Calculated properties

1. NbTi2N3 in Immm, #71: rev-vdW-DF2 ΔE_f -1.65 eV/atom
2. Nb2TiN3 in Cm, #8: PET-OMAD-S (machine-learned potential) ΔE_f -1.47 eV/atom
3. CsSbTe2 in R3m, #160: PBEsol+D3(BJ) (remark: doubtful: it includes the strain energy of another functional's geometry) ΔE_f -0.48 eV/atom
4. MnZrO3 in R-3: HSE06 ΔE_f -2.88 eV/atom
5. Lu3LaS8 in P1, #1: r2SCAN+rVV10 ΔE_f -2.04 eV/atom
6. Ga2Al4Sb3As3 in Pmm2: HSE06 (remark: doubtful: it includes the strain energy of another functional's geometry) ΔE_f -0.38 eV/atom
7. In2NiLaSi in Imm2, #44: HSE06 ΔE_f -0.44 eV/atom
8. BiSeO in I4/mmm, #139: PBEsol ΔE_f -0.81 eV/atom
9. GaCu2Ag in P4/mmm, #123: MACE-MPA-0 (machine-learned potential) ΔE_f -0.01 eV/atom
10. Ga2Zn3 in P-3m1, #164: MS-B86bl ΔE_f 0.13 eV/atom
11. AgGaS2 in P3m1: PBEsol ΔE_f -0.41 eV/atom [measured: AgGaS2 (I-42d): formation enthalpy -302.8 kJ/mol (298 K, EMF)]
12. ordered Mg0.75Cd0.25O in Pmm2, #25: PBEsol ΔE_f -2.26 eV/atom